DFT results

AuKO8S2 (C2/c) was studied in DFT-r2SCAN, where its E_above_hull equals 0.0 meV per atom, its crystal binding energy relative to isolated atoms equals 4.07 eV per atom, its mass per unit volume equals 4.22 g/cm^3 and its DFT+SOC formation energy equals -1.333 eV per atom.
Within r2SCAN+rVV10, Sn-119 Mossbauer data on Bi2CaSn2 (R-3m) is found to have an isomeric shift of Sn referred to CaSnO3 or SnO2 of 2.79 mm/s, a quadrupole splitting ΔEQ of Sn of 0.26 mm/s, a Vzz at the Sn nucleus of -3.15 ×10²¹ V/m² and an EFG asymmetry parameter η at the Sn site of 0.00.
Within DFT-r2SCAN, N6Sc5Zr (C2/m) (remark: metallic, and in good metals electrons carry most of the heat) is found to have an electronic thermal conductivity from the Wiedemann–Franz law at 300 K of 64 W/(m·K), a B/G ratio of 1.28, a longitudinal speed of sound of 9.69 km/s, a sound velocity vT (shear mode) of 5.99 km/s, an average speed of sound of 6.60 km/s, a θ_Debye of 872 K and a lower limit of lattice thermal conductivity of 2.4 W/(m·K).
Sr2USe4 (Pbam) was studied in r2SCAN+rVV10 shifted to the HSE06 gap, where its calculated blueshift of the absorption onset from the bandgap equals 0.41 eV, its E_onset (direct absorption, α = 10/μm) equals 3.34 eV, its absorption coefficient at 589 nm from direct transitions equals 0.00 per μm and its ideal PCE at 0.5 μm absorber thickness (direct transitions only) equals 5.9 %.
Within DFT-r2SCAN, S5U2Zr (Pnma) is found to have a NN Zr–S separation of 2.54 Å and a NN U–S separation of 2.85 Å.
CsReOF6 (P21/c) was studied in DFT-HSE06, where its calculated electronic band gap equals 5.16 eV.
Within DFT-r2SCAN, AsMgO6Rh (P-31c) is found to have an effective mass of conduction electrons within the a–b plane of 3.2 m_0.
Within DFT-r2SCAN, Ir4MnP3Y2 (P-4m2) is found to have a Mn spin moment magnitude (with SOC) of 3.10 μ_B.
Within DFT-r2SCAN, NiRhW2 (Pmm2) is found to have an average Bader charge of W of 0.56 e, an average Bader charge of Ni of -0.36 e and an average Bader charge of Rh of -0.77 e.
Within r2SCAN+rVV10, C6H8Br2O2S (P-1) is found to have an effective mass of electrons of 1.10 m_0.
Within r2SCAN+rVV10, BaFrS4Sb (P2_1/m) is found to have an effective mass of electrons along the crystallographic b axis of 0.46 m_0, an effective mass mn* for electrons 15° away from the c axis of 0.88 m_0 and an effective mass of electrons at an angle of 15° to the normal of the (100) plane of 1.6 m_0.
Bi2CdO4 (I4_1/amd) was studied in DFT-r2SCAN, where its elastic tensor component C11 equals 52.8 GPa, its elastic tensor component C12 equals 17.9 GPa, its elastic tensor component C13 equals 19.4 GPa, its elastic tensor component C33 equals 93.2 GPa, its elastic tensor component C44 equals 20.7 GPa and its elastic tensor component C66 equals 13.7 GPa.
Within r2SCAN+rVV10, TlUSe2Cl (P21/m) is found to have a cell volume per atom of 31.4 Å³/atom.
The 121Sb Mössbauer spectrum of NaAg2SbS4 (I-42m) was studied in r2SCAN+rVV10, where its δ(Sb) relative to InSb equals 1.95 mm/s, its quadrupole coupling eQV_zz at the Sb site equals -0.87 mm/s, its Vzz at the Sb nucleus equals 1.98 ×10²¹ V/m² and its EFG asymmetry parameter η at the Sb site equals 0.00.
Within DFT-r2SCAN, AuCa2Pd (P2_1/m) is found to have a Vzz at the Pd nucleus of 3.92 ×10²¹ V/m², an EFG asymmetry parameter η at the Pd site of 0.80, a size of the Pd NMR quadrupolar coupling CQ of 62.5 MHz and a frequency of the uppermost Pd NQR line of 17.1 MHz.
AlCuGa2Sr (I-4m2) was studied in DFT-r2SCAN, where its abs. cross section per particle volume (small sphere in water, 400–700 nm) equals 15 μm²/μm³ and its abs. cross section per particle volume (small sphere in water, 700–1350 nm) equals 9.1 μm²/μm³.
Co2SnP (Pmmn) was studied in DFT-r2SCAN, where its cell volume per atom equals 13.8 Å³/atom.
Cu6Ga5Y3 (Immm) was studied in DFT-r2SCAN, where its resistivity–mean free path product along the worst axis equals 18.7 ×10⁻¹⁶ Ω m².
Within DFT-r2SCAN, titanium niobium oxide (TiNb2O7) (Cm) is found to have a hole effective mass along b of 4.9 m_0.
Within DFT-r2SCAN, BaGe3Ni (I4mm) is found to have an electronic density of states at the Fermi level N(EF) of 0.35 per eV per atom.
Sr2Zn2O2TeSe (P3m1) was studied in DFT-r2SCAN, where its elastic tensor component C11 equals 107 GPa, its elastic tensor component C12 equals 47.3 GPa, its elastic tensor component C13 equals 32.1 GPa, its elastic tensor component C33 equals 80.6 GPa, its elastic tensor component C44 equals 27.2 GPa and its elastic tensor component C14 equals 1.5 GPa.
BiCaLa2O6 (R3) was studied in DFT-r2SCAN, where its effective hole mass parallel to the ab plane equals 9.2 m_0.
RbAuSiH6 (P1) was studied in DFT-r2SCAN, where its NN Si–H separation equals 1.47 Å, its NN Au–H separation equals 1.64 Å and its NN Rb–H separation equals 2.72 Å.
AuCuSbTe (R-3m) was studied in DFT-r2SCAN, where its lightness in the CIE L*a*b* color space equals 85, its a* equals -5, its yellowness (b*) equals 14 and its chroma C* equals 14.
Within r2SCAN+U, Bi2FeO6Ti (P1) is found to have an elastic tensor component C11 of 196 GPa, an elastic tensor component C12 of 117 GPa, an elastic tensor component C13 of 53.2 GPa, an elastic tensor component C22 of 167 GPa, an elastic tensor component C23 of 45.3 GPa and an elastic tensor component C33 of 116 GPa.
InSb2Se (R3m) was studied in r2SCAN+rVV10, where its modulus of rigidity (G) equals 12.8 GPa, its Young's modulus of elasticity equals 34.4 GPa, its Poisson ratio (ν) equals 0.34, its mass per unit volume equals 6.35 g/cm^3, its bulk modulus −V(∂P/∂V) equals 32.2 GPa and its elastic anisotropy index Aᵁ equals 0.68.
C12H19BiN2O4S (Pc) was studied in r2SCAN shifted to the HSE06 gap + SOC, where its index of refraction at 589 nm for light polarized 19° from the c-axis equals 1.67, its refractive index nb at 589 nm equals 1.72 and its real part of the refractive index at 589 nm with the electric field 36° off the a axis equals 1.78.
L21 AlCo2Zr was studied in DFT-r2SCAN, where its abs. cross section per particle volume (small sphere in water, 400–700 nm) equals 9.6 μm²/μm³ and its abs. cross section per particle volume (small sphere in water, 700–1350 nm) equals 5.5 μm²/μm³.
Within DFT-r2SCAN, Pt9Y2Zn (P4/mmm) is found to have an Y 4d orbital occupancy per atom of 2.2, an occupied Y 4d band center relative to the Fermi level of -3.38 eV, a Pt 5d orbital occupancy per atom of 9.0, an occupied Pt 5d band center relative to the Fermi level of -3.13 eV, a Zn 3d orbital occupancy per atom of 10 and an occupied Zn 3d band center relative to the Fermi level of -7.06 eV.
Within DFT-HSE06, BaCa2PbCl8 (P2/m) is found to have a calculated electronic band gap of 5.33 eV.
CuScZr (Fmmm) was studied in DFT-r2SCAN, where its Sc 3d partial density of states at the Fermi level per eV per Sc atom equals 0.36, its Zr 4d partial density of states at the Fermi level per eV per Zr atom equals 0.68 and its Cu 3d partial density of states at the Fermi level per eV per Cu atom equals 0.049.
Within r2SCAN+rVV10, Bi2Ca5Ge (Pnma) is found to have an effective mass of electrons along the crystallographic b axis of 0.47 m_0, an effective mass of electrons along the crystallographic a axis of 0.81 m_0 and an electron effective mass me* along the c direction of 1.5 m_0.